DFT results

* interstitial S at the asymmetric 52.2° grain boundary (3 -4 0)/(2 -11 10) (Σ75) in bcc Mo, site ranked 1 of 93 from the most stable by a learned potential, 0.67 solute atoms per nm²: RPBE (remark: not checked against measurements) E_seg relative to the most stable site in bulk Mo (negative if bound) -2.71 eV